DFT results

Q: What does r²SCAN+rVV10 give for CdSnSbAs (Cc)?
A: The average Bader charge of Cd is 0.45 e, the average Bader charge of Sn is 0.61 e, the average Bader charge of Sb is -0.37 e and the average Bader charge of As is -0.68 e.

Q: What does r²SCAN+rVV10 give for SrGdCuTeSe2 (Cmcm)?
A: The average Bader charge of Sr is 1.51 e, the average Bader charge of Gd is 1.81 e, the average Bader charge of Cu is 0.19 e, the average Bader charge of Te is -1.07 e and the average Bader charge of Se is -1.22 e.

Q: What does DFT (r2SCAN) give for trigonal BaCaCr$_2$O$_8$ (P$\bar{3}$m1)?
A: The average Bader charge of Ba is 1.70 e, the average Bader charge of Ca is 1.67 e, the average Bader charge of Cr is 2.20 e and the average Bader charge of O is -0.97 e.

Task: estimate the r²SCAN+U result for GdFeO3-type bismuth manganite.
Answer: average Bader charge of Bi 1.96 e, average Bader charge of Mn 1.81 e and average Bader charge of O -1.26 e

Q: What does DFT (r2SCAN) give for rhombohedral Y$_3$O$_3$Te (R$\bar{3}$)?
A: The average Bader charge of Y is 1.97 e, the average Bader charge of O is -1.47 e and the average Bader charge of Te is -1.39 e.

Q: What does DFT (r2SCAN) give for orthorhombic Y$_3$Ag$_3$Zn$_8$ (Immm)?
A: The average Bader charge of Y is 1.67 e, the average Bader charge of Ag is -0.54 e and the average Bader charge of Zn is -0.42 e.

Q: What does DFT (r2SCAN) give for tetragonal Ca$_2$MgPt$_4$Si$_3$ (P$\bar{4}$m2)?
A: The average Bader charge of Ca is 1.44 e, the average Bader charge of Mg is 1.58 e, the average Bader charge of Pt is -1.68 e and the average Bader charge of Si is 0.75 e.

Task: estimate the r²SCAN+rVV10 result for RbPaOS2 (P21/m).
Answer: average Bader charge of Rb 0.85 e, average Bader charge of Pa 2.55 e, average Bader charge of O -1.12 e and average Bader charge of S -1.14 e

Task: estimate the DFT (r2SCAN) result for tetragonal Na$_5$Er$_4$Si$_4$O$_{16}$F (I$\bar{4}$).
Answer: average Bader charge of Na 0.89 e, average Bader charge of Er 2.26 e, average Bader charge of Si 3.30 e, average Bader charge of O -1.61 e and average Bader charge of F -0.85 e

Task: estimate the DFT (r2SCAN) result for monoclinic Be$_2$Ge$_2$AsP$_3$ (C2).
Answer: average Bader charge of Be 1.59 e, average Bader charge of Ge 0.69 e, average Bader charge of As -1.00 e and average Bader charge of P -1.19 e

Task: estimate the DFT (r2SCAN) result for MoFe6Al5 (Cmmm).
Answer: average Bader charge of Mo 0.14 e, average Bader charge of Fe -1.35 e and average Bader charge of Al 1.59 e

Q: What does DFT (r2SCAN) give for cubic NiCuAuZn (F$\bar{4}$3m)?
A: The average Bader charge of Ni is 0.07 e, the average Bader charge of Cu is 0.18 e, the average Bader charge of Au is -0.65 e and the average Bader charge of Zn is 0.40 e.

Task: estimate the r²SCAN+rVV10 result for monoclinic RbLiTiTe$_3$ (P2$_1$/m).
Answer: average Bader charge of Rb 0.79 e, average Bader charge of Li 0.86 e, average Bader charge of Ti 1.55 e and average Bader charge of Te -1.07 e

Task: estimate the DFT (r2SCAN) result for BaAuZn2Sn (I4mm).
Answer: average Bader charge of Ba 1.29 e, average Bader charge of Au -1.04 e, average Bader charge of Zn 0.13 e and average Bader charge of Sn -0.50 e

Task: estimate the DFT (r2SCAN) result for rhombohedral NaCd$_4$As$_3$ (R$\bar{3}$m).
Answer: average Bader charge of Na 0.85 e, average Bader charge of Cd 0.52 e and average Bader charge of As -0.98 e

Q: What does DFT (r2SCAN) give for Ag2Nb3AsS6 (Amm2)?
A: The average Bader charge of Ag is 0.34 e, the average Bader charge of Nb is 1.59 e, the average Bader charge of As is 0.06 e and the average Bader charge of S is -0.92 e.